First-principles data

| Formula | Space group | Theory | Undoped Seebeck coefficient at 300 K [μV K⁻¹] | Undoped Seebeck coefficient at 600 K [μV K⁻¹] | Undoped Seebeck coefficient at 900 K [μV K⁻¹] |
|---|---|---|---|---|---|
| tetragonal ThAgPO | P4/nmm | HSE06 + SOC | -102 | -63 | -44 |